Calculated properties

At the r²SCAN level, LaMg<sub>9</sub>Ga<sub>3</sub> in C2/m shows a permittivity at 633 nm (ε1) of -22 and a permittivity at 633 nm (ε2) of 25.
At the r²SCAN level, MgHfCu<sub>2</sub> in P4/mmm shows a permittivity at 633 nm (ε1) of -8.1 and a permittivity at 633 nm (ε2) of 13.
At the r²SCAN level, HfRu3B in Pm-3m shows a permittivity at 633 nm (ε1) of 15 and a permittivity at 633 nm (ε2) of 12.
At the r²SCAN level, CrN in P-6m2 shows a permittivity at 633 nm (ε1) of 8.7 and a permittivity at 633 nm (ε2) of 18.
According to r²SCAN, LaNiPt in P-6m2 has a permittivity at 633 nm (ε1) of 1.3 and a permittivity at 633 nm (ε2) of 23.
According to r²SCAN, Nb<sub>2</sub>V<sub>2</sub>C<sub>3</sub> in C2/m has a permittivity at 633 nm (ε1) of 2.0 and a permittivity at 633 nm (ε2) of 24.
According to r²SCAN, TbAu3Al7 in R-3c has a permittivity at 633 nm (ε1) of 7.4 and a permittivity at 633 nm (ε2) of 33.
According to r²SCAN, La<sub>2</sub>Rh<sub>4</sub>SnP<sub>3</sub> in P-4m2 has a permittivity at 633 nm (ε1) of 2.3 and a permittivity at 633 nm (ε2) of 16.
According to r²SCAN, HfNiAuAl in P-3m1 has a permittivity at 633 nm (ε1) of 7.5 and a permittivity at 633 nm (ε2) of 15.
At the r²SCAN level, SrNi<sub>4</sub>Al<sub>8</sub> in I4/mmm shows a permittivity at 633 nm (ε1) of 2.9 and a permittivity at 633 nm (ε2) of 14.
At the r²SCAN level, Sr<sub>2</sub>Pt<sub>3</sub>Sn in R-3m shows a permittivity at 633 nm (ε1) of -8.8 and a permittivity at 633 nm (ε2) of 12.
At the r²SCAN+rVV10 level, PrBi in Fm-3m shows a permittivity at 633 nm (ε1) of 9.0 and a permittivity at 633 nm (ε2) of 12.
According to r²SCAN, MoCu5 in P4/mmm has a permittivity at 633 nm (ε1) of -14 and a permittivity at 633 nm (ε2) of 18.
At the r²SCAN level, Sc<sub>5</sub>TiCu<sub>6</sub> in Immm shows a permittivity at 633 nm (ε1) of -2.8 and a permittivity at 633 nm (ε2) of 8.7.
According to r²SCAN, WNiP<sub>2</sub> in P6<sub>3</sub>/mmc has a permittivity at 633 nm (ε1) of 11 and a permittivity at 633 nm (ε2) of 17.
According to r²SCAN+U, NiRhO<sub>2</sub> in Pmmm has a permittivity at 633 nm (ε1) of 6.5 and a permittivity at 633 nm (ε2) of 5.8.
According to r²SCAN+rVV10, BaAu<sub>2</sub>SiTe<sub>4</sub> in I-42m has a permittivity at 633 nm (ε1) of 14 and a permittivity at 633 nm (ε2) of 13.
According to r²SCAN, Rh<sub>2</sub>HfGa in I4/mmm has a permittivity at 633 nm (ε1) of 11 and a permittivity at 633 nm (ε2) of 16.
According to r²SCAN, Y<sub>3</sub>NbPt<sub>12</sub> in P4/mmm has a permittivity at 633 nm (ε1) of 16 and a permittivity at 633 nm (ε2) of 37.
At the r²SCAN level, CrCoIr<sub>6</sub> in P-6m2 shows a permittivity at 633 nm (ε1) of 0.01 and a permittivity at 633 nm (ε2) of 43.
At the r²SCAN level, Pd<sub>9</sub>Cu<sub>3</sub>B<sub>5</sub> in P-62m shows a permittivity at 633 nm (ε1) of -3.1 and a permittivity at 633 nm (ε2) of 23.
At the r²SCAN level, Zr<sub>6</sub>CoRh<sub>2</sub> in Amm2 shows a permittivity at 633 nm (ε1) of -2.6 and a permittivity at 633 nm (ε2) of 22.
According to r²SCAN, Sc<sub>2</sub>Zr in R32 has a permittivity at 633 nm (ε1) of 0.07 and a permittivity at 633 nm (ε2) of 25.
According to r²SCAN, Nb5Mn3 in P4/mmm has a permittivity at 633 nm (ε1) of 2.9 and a permittivity at 633 nm (ε2) of 43.